According to a photodiode's simulation (drift-diffusion, with HSE06's gap and AMSET on r2SCAN's bands), Ga5P3Se3 (No. 25) (wavelength: 430, thickness: 400, diameter: 20, bias: 0.8, gap: HSE06, bands: semilocal) has a photodiode bandwidth of 24.41 GHz, a quantum efficiency at 430 nm of 75 %, a bandwidth-efficiency product of 18.30 GHz and a saturation current density of 4639.8 A/cm².
At the DFT-r2SCAN level, AlB2Fe5 (No. 140) shows a volume of 10.2 Å³/atom.
At the r2SCAN+rVV10 level, Ba2BiH2 (No. 139) shows a net moment of 0.00 μB/atom.
At the DFT-r2SCAN level, Ag2Cd3HgO24Sr4V6 (No. 1) shows an energy of formation of -2.32 eV/atom.